First-principles data

wurtzite-phase AlN (0001) layer between two grounded O-terminated IrO<sub>2</sub> (101) contacts, 8 cation planes thick, rutile IrO2 strained to fit the film, single domain, polarized from bottom to top, with one N vacancy in the outermost layer at the top interface, one per 50 Å², neutral cell, planes counted from the interface that the polarization points away from
functional: r²SCAN+rVV10
remark: not checked against measurements; an electrode reconstructed
Bader charge averaged over the cations in cation plane 1: 2.42 e
Bader charge averaged over the cations in cation plane 2: 2.40 e
Bader charge averaged over the cations in cation plane 3: 2.40 e
Bader charge averaged over the cations in cation plane 4: 2.40 e
Bader charge averaged over the cations in cation plane 5: 2.40 e
Bader charge averaged over the cations in cation plane 6: 2.40 e

acetylacetone (enol) adsorbed on GaN(0001), with three F for every four top Ga atoms, molecularly adsorbed at 0.95 per nm²
functional: r²SCAN+rVV10
remark: the slab has an unscreened polarization field; a bond of the surface opens
shortest O_ads–Ga_surf bond distance: 1.92 Å
smallest H-acceptor separation among adsorbate-donated O-H···F hydrogen bonds: 1.39 Å
largest C-O bond length change upon adsorption: 0.034 Å
largest C-C bond length change upon adsorption: -0.032 Å
largest O-H bond length change upon adsorption: 0.012 Å

[WO(C<sub>3</sub>H<sub>2</sub>O<sub>4</sub>)(OH)(H<sub>2</sub>O)<sub>2</sub>] in aqueous solution, distorted octahedral, doublet, ligand bound by 2 carboxyl O; ligand, in any protonation state: malonate
functional: ωB97M-V/SMD//B3LYP-D4 with no outer waters
ε<sub>HOMO</sub>: -8.438 eV
orbital energy of the possibly diffuse LUMO: 0.188 eV
implicit solvation energy: -201.7 kJ mol⁻¹
dipole moment μ: 14.67 D

ALD surface step CH<sub>3</sub>CH<sub>2</sub>OH* + F* → CH<sub>3</sub>CH<sub>2</sub>O* + HF* on Rh(111) with 9.9 nm⁻² of preadsorbed F, slab cell with a surface area of 1.01 nm²
functional: r²SCAN+rVV10//rev-vdW-DF2
remark: the same calculation in rev-vdW-DF2 missed its lab check on clean surfaces' barriers; the slab's lower magnetic state isn't used; it binds differently on the clean surface
transition-state energy relative to that on the clean surface, both referenced to the gas phase: 0.47 eV

addition channel of the gas-phase VOCl<sub>3</sub> + HI reaction leading to V(OH)Cl<sub>3</sub>I
functional: PBE0-D3(BJ)//ωB97X-D3(BJ)
remark: not checked against measurements
ΔH of reaction at 298 K: 59.2 kJ mol⁻¹

4H-SiC(0001), with one H on each top Si atom, band of the torsion of CH3 bonded to N (mixed with the skeletal bend at Hf bonded to three N and Si; rock of CH3 bonded to N; 4 modes per cell) at the reacting site after the step Si-H* + Hf(NMe2)4 → Si-Hf(NMe2)3* + HNMe2, 1.0 nm² cell
functional: r²SCAN+rVV10
remark: the product may have lower forms
harmonic wavenumber of the lowest mode in the band: 334 cm^-1
harmonic wavenumber of the highest mode in the band: 361 cm^-1
ν̃_harm (E ⊥ surface): 350 cm^-1
harmonic wavenumber for an electric field parallel to the surface: 360 cm^-1

InAlP<sub>2</sub>:Be (P-4m2, 12.5% of Al sites, [Be] = 1.4×10²¹ cm⁻³), ordered alloy supercell, periodic charge-neutral doping, pristine r2SCAN lattice constants, SOC not included
functional: r2SCAN
remark: not checked against measurements
Fermi velocity relative to that of the undoped band, corrected for supercell zone folding: 1.01
Bloch spectral weight of the unfolded band at the Fermi level E<sub>F</sub>: 94 %
projection of the band onto Be atoms at the Fermi surface: 1.2 %
contribution of the replaced host atom to the band at the Fermi surface before doping: 0.7 %

amorphous Ga-Zn mixed oxide with a molar Ga-to-Zn ratio of 1:1, O atom (neighbours Ga at 1.92 Å (which has 4 O), Zn at 2.00 Å (4 O), Zn at 2.01 Å (4 O), Zn at 2.15 Å (4 O); 3.04 Å from the defect) at an O vacancy (charge 0; the missing O was bonded to 2 Ga and 1 Zn; nearest metals Ga at 1.7 Å, Zn at 1.9 Å, Ga at 2.9 Å, Ga at 3.0 Å and Ga at 3.6 Å)
functional: r2SCAN
remark: not checked against measurements; a learned potential made the glass; includes a lasting rearrangement of the glass; with the core hole its sign may differ
ΔE<sub>B</sub>(O 1s, initial state) with respect to the pristine-film O average: 0.60 eV
initial-state O 1s core-level shift (CLS) from the same atom's binding energy in the pristine structure: 1.11 eV

B(OH)<sub>2</sub>-OSi(OH)<sub>3</sub> + H<sub>3</sub>PO<sub>4</sub> reaction in water (B–O cleavage, borosilicate glass cluster model), with 4 extra explicit water molecules and 1 M etchant, via an associative route
functional: ωB97M-V/SMD//B3LYP-D4
remark: this method missed its lab check; the change with temperature is unreliable
Δ‡G at 80 °C (greatest increase from the reactants or any preceding local minimum): 63.3 kJ mol⁻¹
log10 of the reaction rate per bond in 1/s from the Eyring equation at 80 °C with 1 M etchant: 3.5
Δ‡G at 160 °C (greatest increase from the reactants or any preceding local minimum): 80.5 kJ mol⁻¹
log10 of the reaction rate per bond in 1/s from the Eyring equation at 160 °C with 1 M etchant: 3.3

interstitial O at the Σ5 (310)[001] symmetric tilt grain boundary in θ-CuAl2, solute coverage 2.2 atoms/nm²
functional: r²SCAN + Landauer transport
remark: this method missed its lab check on pure metals' clean boundaries; may include another fault beside the boundary; may not be converged
ΔRA relative to the clean boundary: 0.273 fΩ m²
resistance-area product: 0.775 fΩ m²
average electron reflection coefficient: 41.7 %
Landauer conductance per unit area: 0.5383 ×10¹⁵ S/m²

ZrSi2 [Cmcm], B migration by the interstitial mechanism, at rest B takes a site of Si and pushes that atom out, at the highest saddle for diffusion in three dimensions, B next to 3 Si and 3 Zr
functional: r2SCAN
remark: rough, from a coarse k-mesh
relaxation volume: 10.9 Å³

the reaction MoCp(CO)2(NO)* → Mo(CO)2(NO)* + (Cp)* on Mo(110) precovered with 9.1 NH per nm², 1.75 nm² cell
functional: harmonic transition-state theory on rev-vdW-DF2
remark: this method missed its lab check on clean surfaces' barriers; the layer has a lower arrangement that the search missed; the layer rearranges into a higher form than its reference, and a lower one may exist; a lower path may have been missed; DFT didn't follow the whole path; may be too fast, as any rise to the separated fragments isn't counted
log10 k<sub>fwd</sub> (s⁻¹) at 200 °C: -28.4
log10 k<sub>fwd</sub> (s⁻¹) at 300 °C: -20.7
log10 k<sub>fwd</sub> (s⁻¹) at 400 °C: -15.3
log10 of the unblocked reaction probability per gas-surface encounter at 300 °C (no blocking by the layer): 0.0

an extra La atom in amorphous Ru37Ta37N26, relaxed from the largest voids, mean over sites
functional: PBEsol on r²SCAN geometries
remark: the same calculation in r2SCAN missed its lab check; a learned potential made the glass; other atoms move most in some hops; single hops understate the barrier to diffusion
lowest single-hop migration barrier: 2.78 eV
E<sub>sol</sub>(TS) of the lowest-barrier hop, ref. bulk La: 2.87 eV

sphalerite-type ZnS(110) with one H<sub>2</sub>S for each top-layer Zn, one third of them dissociated into SH and H, surface S atom (bonded to Zn, and to Si of the adsorbate; accepting 2 H bonds from S; 0.2 Å below the adsorbate-free surface's top heavy atom) beside the adsorbed product of the step S-H* + Si2Cl6 → S-Si(SiCl3)Cl2* + HCl (SiCl3 = trichlorosilyl), adsorbed at a surface density of 0.82 × 10¹⁴ per cm²
functional: r²SCAN+rVV10
remark: the surface is metastable, as it has a lower form; the product may have lower forms
internuclear distance of the sulfur-zinc bond: 2.32 Å
d(S–Si_ads): 2.06 Å
minimum H-to-acceptor distance in H-bonds accepted from sulfur donors: 2.50 Å

free-standing (101) slab of polar orthorhombic (Pca21) Hf<sub>0.5</sub>Zr<sub>0.5</sub>O<sub>2</sub> with 8 cation layers, polar axis c, Hf and Zr in alternate planes, with 1 × (3 O replaced by 2 N) on each face per 37 Å² cell, faces named by its polarization as cut
functional: HSE06 on r²SCAN+rVV10 geometries
remark: not checked against measurements; the film left that phase as it relaxed, and what it became depends on the search
surface excess energy per unit area, averaged over the top and bottom surfaces and referenced to the crystal and free NH<sub>3</sub> and H<sub>2</sub>O at 0 K: 3.342 J m-2
E<sub>form</sub> referenced to monoclinic P21/c bulk and free molecular NH<sub>3</sub> and H<sub>2</sub>O at 0 K: 1026.2 meV per cation
E<sub>vac</sub> at the face with positive polarisation charge referenced to E<sub>vac</sub> at the face with negative polarisation charge: 0.07 eV

2H-AlN, Y–N defect pair (Y<sub>Al</sub>–N<sub>i</sub>), charge 0, spin 1/2, about Cs symmetry, nucleus: Y with 6 N at 2.16 to 2.86 Å, part of the defect, 2.28 Å from the atom with the most spin
functional: DD-PBE0 on HSE06 geometries
remark: the isotropic part lacks core polarization
A<sub>iso</sub>(⁸⁹Y): 8.79 MHz
A<sub>dip</sub>(⁸⁹Y) (A∥ = A<sub>iso</sub> + 2A_dip): -6.58 MHz

MgZn3Se4 [P-43m], Cu on Mg's site, an ordered alloy
functional: HSE06
remark: this method missed its lab check
lowest stable defect charge state: -1 e

amorphous oxide with a metal composition of In:Ga:Zn = 1:4:1, Ga atom (bonded to 4 O at 1.82 to 1.86 Å) (the lower in coupling of 2 such), no defects, quench #7
functional: r2SCAN
remark: such values missed their lab check; a learned potential made the glass
⁷¹Ga quadrupole coupling C_Q (eQV_zz/h): 4.5 MHz
EFG tensor asymmetry: 0.85

[Co(H<sub>2</sub>PO<sub>4</sub>)<sub>2</sub>(H<sub>2</sub>O)<sub>4</sub>]⁺(aq), octahedral, singlet, ligand bound by 2 phosphoryl O, protonated at phosphoryl O ×4; ligand, in any protonation state: phosphate
functional: B3LYP-D4/C-PCM with no outer waters
internuclear distance between the most positively charged H and the O bonded to it: 0.975 Å
zero-point energy: 483.9 kJ mol⁻¹
number of atoms coordinated to Co: 6

zinc-blende InP, Cr at the In position, spin-polarized, total moment 3 μB at charge state 0 and 4 μB at charge state -1
functional: HSE06 + one-dimensional multiphonon theory
remark: from an extrapolated curve; other routes probably dominate; such values missed their lab check badly, and real capture can be far faster
σ<sub>p</sub> (direct multiphonon, 150 K, q = -1): 9.2e-22 cm²
σ<sub>p</sub> (direct multiphonon, 450 K, q = -1): 2.8e-18 cm²
hole capture coefficient C<sub>p</sub> at 300 K by direct multiphonon capture, initial charge state -1: 1.8e-12 cm³/s
thermal activation energy of σ<sub>p</sub> near 300 K, hole capture by the defect in charge state -1: 0.20 eV

zinc-blende GaP, Mg–H defect pair (Mg<sub>Ga</sub>–H<sub>i</sub>), charge -1, spin 1/2, about Cs symmetry, nucleus: Ga with 4 P at 2.35 to 2.36 Å, 3.87 Å from the atom with the most spin
functional: HSE06
remark: this charge is never the stable one; the isotropic part lacks core polarization
gallium-69 contact hyperfine constant: 126 MHz
Ga-69 dipolar hyperfine constant A<sub>dip</sub> (A∥ = A<sub>iso</sub> + 2A_dip): 5.15 MHz

(10-10) face of beta-Si<sub>3</sub>N<sub>4</sub> bearing 4.5 NH<sub>2</sub> and 4.5 NH species per square nanometre, O atom (in C5H7O2, which has no bond to the surface; bonded to C; accepting 3 H bonds from N; one of 2 alike) of reacted acetylacetone (enol) (split into C5H7O2 (with no bond to the surface) and H (on N)), adsorbed at a surface density of 0.76 × 10¹⁴ per cm²
functional: r²SCAN on r²SCAN+rVV10 geometries
remark: other products may be lower
initial-state Bader charge of O (no core hole): -1.23 e
Bader charge of O with the core hole (hole charge included): -0.73 e
adsorbate's uptake of Bader electrons in response to core ionisation (overstates the charge transfer): 0.11
max–min spread in initial-state O 1s chemical shifts among like atoms: 0.09 eV

HfO<sub>2</sub>/SiO<sub>2</sub>/Si(001), added O atom (bonded to 2 Si at 1.61 to 1.65 Å with an angle of 137°; 0.8 Å into the Si from the Si/SiO2 interface at the channel's upper face) at interstitial O (charge 0; 0.8 Å into the Si from the Si/SiO2 interface at the channel's upper face) in a stack
functional: r²SCAN ΔSCF on HSE06 geometries
remark: atoms' shifts narrowly missed their lab check; one small model of the interface; includes this model's interface dipole
O 1s binding energy shift with respect to the average peak position within the amorphous SiO<sub>2</sub> on top of the channel without the defect: -1.10 eV

Ni(111) with 1.2 Br per nm² on its terrace, etch step *Ni + *Br → NiBr(g) (the Ni is an adatom, and takes Br from the terrace), 0.83 nm² cell
functional: transition-state theory on RPBE//r²SCAN+rVV10
remark: not checked against measurements; the products lie above the transition state
log10(k/s⁻¹) for barrier crossing at 25 °C: 10.1
log10(k/s⁻¹) for barrier crossing at 250 °C: 11.3
log10(k/s⁻¹) for barrier crossing at 600 °C: 11.9

reaction Cu(hfac)(cod)(g) + 1/2 [AlCl3]2(g) + 10 H2(g) → CuAl(s) + cod(g) + CH3CCH(g) + C2H4(g) + 3 HCl(g) + 2 H2O(g) + 6 HF(g), cod: 1,5-cyclooctadiene, hfac: hexafluoroacetylacetonate
functional: ωB97M-V with measured sublimation enthalpies and rev-vdW-DF2's formation energy of the solid
remark: this method missed its lab check
ΔH_298K for the reaction: 0.84 eV

amorphous In-Zn mixed oxide with a molar In-to-Zn ratio of 1:3, O atom (bonded to 1 In and 3 Zn; 3.67 Å from the defect) at interstitial H (charge +1; as a hydroxyl; nearest metals Zn at 2.4 Å, Zn at 2.4 Å, Zn at 2.5 Å, Zn at 2.5 Å and In at 3.0 Å)
functional: LAK on r²SCAN geometries
remark: such values missed their lab check; a learned potential made the glass; includes a lasting rearrangement of the glass
¹⁷O quadrupole coupling C_Q (eQV_zz/h): -1.32 MHz

nitrogen substituting for oxygen together with added fluorine near the amorphous SiO<sub>2</sub>/amorphous InGaZnO<sub>4</sub> interface, 6.5 Å into the a-InGaZnO<sub>4</sub> from interface 1
functional: HSE06
remark: one site in one model; includes a wider rearrangement of the stack; its depth differs with its charge; not checked against measurements
binding energy E<sub>b</sub> referenced to an isolated F atom, positive for a bound state, with the defect charge unchanged at +1: 3.93 eV
binding energy E<sub>b</sub> referenced to an isolated F atom, positive for a bound state, with the defect charge unchanged at 0: 3.26 eV

bare monoclinic HfO2(001), O atom (bonded to O, and to 2 Hf of the surface) of intact adsorbed O3, coverage 0.95 per nm²
functional: HSE06 ΔSCF on r²SCAN+rVV10 geometries
remark: its lab check passed, but had no case like this; the surface is metastable, as it has a lower form; at best metastable, as a reacted form is lower; a bond of the surface opens; less sure, as electrons probably drifted into a level that the hole pulls down
BE(O 1s) relative to E<sub>vac</sub> of the surface prior to adsorption (single-line experimental calibration): 537.63 eV
ΔBE(O 1s) vs. the substrate peak: 1.58 eV

intermediate in the aqueous oxidation of the Si-Si bond of SiF3-Si(GeH3)3 (a cluster model of SiGe) by H2O2, 3 further explicit waters, etchant at 1 mol/L, multistep oxidation; at this point: adduct
functional: B3LYP-D4/C-PCM
internuclear distance of the scissile Si–Si bond to the leaving group: 2.360 Å
new Si–O bond length: 1.802 Å
angle between the newly formed bond and the leaving-group bond: 86 degrees

amorphous In-Zn mixed oxide with a molar In-to-Zn ratio of 1:2, In atom (bonded to 5 O and 1 H; to 5 O without the defect; 2.00 Å from the defect) at an O vacancy holding two H (charge +2; as one H on metal and a hydroxyl; the missing O was bonded to 2 In and 1 Zn; nearest metals Zn at 1.9 Å, In at 2.0 Å, In at 2.0 Å, In at 3.2 Å and Zn at 3.9 Å)
functional: r2SCAN
remark: not checked against measurements; a learned potential made the glass; without the cell's charged background, about 0.2 eV higher per unit of positive charge; with the core hole its sign may differ
ΔE<sub>B</sub>(In 1s, initial state) with respect to the pristine-film In average: 0.52 eV
initial-state In 1s core-level shift (CLS) from the same atom's binding energy in the pristine structure: 0.59 eV

fluorinated wurtzite ZnO(10-10), with 11.9 F per nm², surface O atom (bonded to 2 Zn, and to Al of the adsorbate; 1.5 Å below the adsorbate-free surface's top heavy atom) beside reacted AlMe2Cl (split into C2H6Al (on F, O and Zn) and Cl (on Zn)), coverage 0.75 per nm²
functional: HSE06 ΔSCF on r²SCAN+rVV10 geometries
remark: its lab check passed, but had no case like this; the surface is metastable, as it has a lower form; other products may be lower
BE(O 1s) relative to E<sub>vac</sub> of the surface prior to adsorption (single-line experimental calibration): 537.37 eV
ΔBE(O 1s) vs. the substrate peak: 0.13 eV

θ-Al2O3 [C2/m], Mg on Al's site, charge 0, spin 1/2, on the Al site with 6 O at a mean 1.93 Å, about C1 symmetry, nucleus: O with 3 Al at 1.77 to 1.87 Å, 2.64 Å from the atom with the most spin
functional: DD-PBE0 on HSE06 geometries
remark: HSE06, which gave the structure, may spread the hole too far
isotropic hyperfine interaction with the oxygen-17 nucleus: -10.0 MHz
¹⁷O anisotropic HFCC A<sub>aniso</sub> (A∥ = A<sub>iso</sub> + 2A_aniso): -7.61 MHz
nuclear quadrupole coupling constant of ¹⁷O: 4.01 MHz
spin-up minus spin-down electron count in the atom's Voronoi cell: 0.040 electrons